First-principles data

Task: estimate the optB88-vdW result for Cd3Zn3S5Se (Cm) (+1% biaxial strain in the (001) plane).
Answer: electron effective mass 0.14 m_0

Task: estimate the r²SCAN result for Rb2LiBiCl6 (P4/mmm, no. 123).
Answer: electron effective mass 0.23 m_0

Q: What does r²SCAN give for vacancy-ordered double perovskite Rb2SnCl6 (+3% uniaxial strain along [110])?
A: The electron effective mass is 0.54 m_0.

Task: estimate the r2SCAN+rVV10 result for ScZnInO4 (R3m).
Answer: electron effective mass 0.28 m_0

Q: What does DFT-LDA give for Sr2ZrGeO6 (Fm-3m, no. 225)?
A: The electron effective mass is 0.43 m_0.

Q: What does GGA-PBE give for ZrSiC2 (P6_3mc, no. 186) (-1.2% biaxial strain in the (0001) plane)?
A: The electron effective mass is 0.46 m_0.

Task: estimate the mBJ result for SrPbTiSnO6 (P4/nmm) (remark: doubtful).
Answer: electron effective mass 0.96 m_0

Task: estimate the DFT-LDA result for β-Zn2V2O7 (at 12 GPa).
Answer: electron effective mass 1.27 m_0

Task: estimate the AM05 result for YSc6InN8 (C2/m, no. 12).
Answer: electron effective mass 0.26 m_0

Task: estimate the GGA-PBE result for Ag2PbGeSe4 (I-4, no. 82) (+1% uniaxial strain along [110]) (remark: doubtful).
Answer: electron effective mass 0.45 m_0

Task: estimate the WC result for ordered W0.5Mo0.5Te2 (P-6m2, no. 187) (+4.5% biaxial strain in the (0001) plane, other dimensions held).
Answer: electron effective mass 0.69 m_0

Task: estimate the PBE+D3(BJ) result for ordered SnS1.8Se0.2 (P3m1, no. 156).
Answer: electron effective mass 0.39 m_0

Q: What does GGA-PBEsol give for SnO2 (P3_221, no. 154)?
A: The electron effective mass is 0.36 m_0.
Experimentally, SnO2 (P42/mnm) has an electron mass of 0.3 m_e (density-of-states).

Task: estimate the GGA-PBE result for ordered Sn0.125Si0.875C (R3m, no. 160) (-1% uniaxial strain along [11-20]) (remark: doubtful: the gap is so narrow that the bands may be inverted).
Answer: electron effective mass 0.44 m_0

Q: What does GFN1-xTB (tight binding) give for ordered Ge0.4Si0.6 (Cm, no. 8) (at 3 GPa) (remark: doubtful)?
A: The electron effective mass is 0.32 m_0.

Q: What does GGA-PBE give for ordered Sc0.75In0.25N (Pm-3m, no. 221) (-1.6% biaxial strain in the (001) plane)?
A: The electron effective mass is 0.31 m_0.

Task: estimate the WC result for ordered Ba0.5Ca0.5ZrO3 (Cmmm, no. 65).
Answer: electron effective mass 0.52 m_0

Task: estimate the BLYP result for KTaO3 (Pm-3m).
Answer: electron effective mass 0.41 m_0
As measured, it has an electron mass of 0.5 m_e (density-of-states, degenerate n-type, Schottky barrier tunnelling).

Q: What does GFN1-xTB (tight binding) give for Cu4Cl3Br (P3m1)?
A: The electron effective mass is 0.39 m_0.

Task: estimate the GGA-PBEsol result for ScYN2 (P3m1, no. 156).
Answer: electron effective mass 0.67 m_0

Q: What does DFT-LDA give for Al2GaBAs4 (P-42m, no. 111) (+2.4% biaxial strain in the (001) plane, other dimensions held)?
A: The electron effective mass is 0.22 m_0.

Q: What does GGA-PBEsol give for Zn2Sn3O8 (P6_3mc, no. 186) (-2% biaxial strain in the (0001) plane)?
A: The electron effective mass is 0.22 m_0.

Task: estimate the r²SCAN result for Ba2ScNbO6 (P4/mmm, no. 123) (+1% uniaxial strain along [110]) (remark: doubtful).
Answer: electron effective mass 0.48 m_0

Task: estimate the GGA-PBE result for Sr2TiSnO6 (Fm-3m, no. 225) (+2% uniaxial strain along [110]) (remark: doubtful).
Answer: electron effective mass 1.93 m_0